DFT results

| compound | functional | remark | activation barrier from the separately adsorbed reactants [eV] |
|---|---|---|---|
| HCOOH* + F* → HCOO* + HF* on Ru(0001) | RPBE//rev-vdW-DF2 | a lower minimum lies just before the saddle; the top lies below the separated reactants or products | -0.06 |
| CH3C(CH2)O* + O* → CH3C(CH)O* + OH* on Mo(110) | optB88-vdW//rev-vdW-DF2 | the same calculation in rev-vdW-DF2 missed its lab check | 1.39 |